Computed values

hybrid DFT (HSE06) predicts that a Cl-for-Ge substitution in B20 RuGe (doped with 25% chlorine) has a computed gap between filled and empty levels of 0.000 eV, a net spin moment of the cell of 0.999 μB and a largest spin moment on one atom of 0.322 μB.

DD-r2SCANH gives a neutral Na antisite on the Al site in rhombohedral Pb₂AlNaO₆ (R3) (40 atoms/cell) a computed gap between filled and empty levels of 1.925 eV, a net spin moment of the cell of 2 μB and a largest spin moment on one atom of 0.553 μB.

hybrid DFT (HSE06) predicts that a P-for-Si substitution in trigonal SiSb₄Te₇ (P3̄m1) (1 of 4 replaced) has a computed gap between filled and empty levels of 0.000 eV.

HSE12s gives a neutral Sn antisite on the S site (site 1 of 5) in trigonal SnMo₃S₅Se₃ (P3m1) (36 atoms/cell) a computed gap between filled and empty levels of 0.000 eV.

HSE06+D3(BJ) predicts that a Ge-for-In substitution in trigonal Ga₅InS₆ (P3m1) (1 of 4 replaced) has a computed gap between filled and empty levels of 0.000 eV.

DFT (PBEsol) gives the neutral Zn self-interstitial in tetragonal ZnSrSbF (P4/nmm) (32 atoms/cell) a computed gap between filled and empty levels of 0.000 eV.

DFT (PBEsol) gives triclinic BiScS₂ (P1) a computed gap between filled and empty levels of 0.000 eV.

DFT (r2SCAN) predicts that a neutral Sb vacancy (site 1 of 5) in monoclinic ordered Ga₀.₈Al₀.₂Sb (Cm) (30 atoms/cell) has a computed gap between filled and empty levels of 0.000 eV.

vdW-DF3-opt2 gives Sn substituting for Bi in Ba2ZnBi2 (C2/c) (1 in 12) a computed gap between filled and empty levels of 0.000 eV.

r2SCAN+SOC gives Sn substituting for Al (site 1 of 3) in Ga5Al3As7Sb (Pm) (1 in 6) a computed gap between filled and empty levels of 0.000 eV.

HSE06+D3(BJ) gives Bi substituting for Se (site 3 of 3) in ZrSe3 (P21/m) (16.7% Bi) a computed gap between filled and empty levels of 0.000 eV.

DFT (r2SCAN) gives the neutral Sn self-interstitial in monoclinic SnPb₄Se₄Te (Cm) (30 atoms/cell) a computed gap between filled and empty levels of 0.000 eV.

SG4 gives Cd2HgSe2Te (P3m1) a computed gap between filled and empty levels of 0.000 eV.

DFT (PBEsol) gives a Si-for-Bi substitution in rhombohedral RhBiF₆ (R3̄) (1 of 4 replaced) a computed gap between filled and empty levels of 0.000 eV.

r2SCANh predicts that a Lu-for-Ba substitution in NiAs-type barium oxide (doped with 12.5% lutetium) has a computed gap between filled and empty levels of 0.000 eV.

DD-r2SCANH predicts that a Br-for-Te substitution in hexagonal ordered MoSe₁.₅Te₀.₅ (P6̄m2) (1 of 6 replaced) has a computed gap between filled and empty levels of 0.000 eV and a largest spin moment on one atom of 0.180 μB.

DFT-LDA predicts that AuCuIn2Te4 (I-4) has a computed gap between filled and empty levels of 0.000 eV.

DD-RSH-CAM predicts that Nb substituting for Si (site 2 of 4) in SiO2 (P1) (12.5% Nb) has a computed gap between filled and empty levels of 6.820 eV and a net spin moment of the cell of 1 μB.

DD-PBE0 gives Sb substituting for Se in Cs2SeF2Cl4 (I4/mmm) (1 in 4) a computed gap between filled and empty levels of 2.614 eV, a net spin moment of the cell of 1 μB and a largest spin moment on one atom of 0.304 μB.

r2SCAN+rVV10 gives a P-for-O substitution (site 1 of 4) in monoclinic strontium orthogermanate (Sr₂GeO₄) (P2₁/c) (1 of 16 replaced) a computed gap between filled and empty levels of 1.027 eV.

HISS predicts that a N-for-S substitution (next to 2 Ag and 2 Ga) in monoclinic Ga₂AgS₃I (Cm) (1 of 15 replaced) has a computed gap between filled and empty levels of 1.280 eV, a net spin moment of the cell of 1 μB and a largest spin moment on one atom of 0.578 μB.

hybrid DFT (HSE06) gives a Ti-for-vanadium substitution in Cr3Si-type V₃As (1 of 24 replaced) a computed gap between filled and empty levels of 0.000 eV.

DFT-LDA gives a Cl-for-Si substitution in B20 ruthenium monosilicide (1 of 16 replaced) a computed gap between filled and empty levels of 0.000 eV.

hybrid DFT (HSE06) gives a Fe-for-Mo substitution (next to 4 Mo and 4 W) in cubic ordered W₀.₂₅Mo₀.₇₅ (Fm3̄m) (doped with 16.7% iron) (remark: doubtful: the moment doesn't fit the electron count, so bands are partly filled on this k-mesh) a computed gap between filled and empty levels of 0.000 eV, a net spin moment of the cell of 2.111 μB and a largest spin moment on one atom of 3.049 μB.

SG4 gives Si8C7Ge (F-43m) a computed gap between filled and empty levels of 0.000 eV.

PBEsol+U gives an Au-for-Cu substitution in triclinic PbCuF₆ (P1̄) (1 of 4 replaced) a computed gap between filled and empty levels of 0.581 eV.

hybrid DFT (HSE06) gives Ti substituting for Ta (site 1 of 2) in TaNbAsP (Pc) (1 in 8) a computed gap between filled and empty levels of 0.000 eV.

r2SCANh predicts that a Ti-for-Sc substitution in rhombohedral ScK₃Cl₆ (R3̄) (1 of 4 replaced) has a computed gap between filled and empty levels of 2.129 eV, a net spin moment of the cell of 1 μB and a largest spin moment on one atom of 0.884 μB.

DFT-LDA gives a neutral Cr vacancy in triclinic CrGe₂F₆ (P1̄) (36 atoms/cell) a computed gap between filled and empty levels of 0.361 eV.

HSE12s gives Bi substituting for Cu (4-fold site) in alpha-Cu3V2O8 (P-1) (1 in 6) a computed gap between filled and empty levels of 0.000 eV, a net spin moment of the cell of 4 μB and a largest spin moment on one atom of 0.817 μB.

RS-DDH predicts that Mg substituting for Al (site 1 of 2) in Ga3Al2N4P (Cm) (1 in 6) has a computed gap between filled and empty levels of 0.000 eV.

DD-RSH-CAM predicts that a Cu-for-Ni substitution in hexagonal barium nickelate (BaNiO₃) (P6₃mc) (1 of 6 replaced) has a computed gap between filled and empty levels of 0.000 eV, a net spin moment of the cell of 1 μB and a largest spin moment on one atom of 1.347 μB.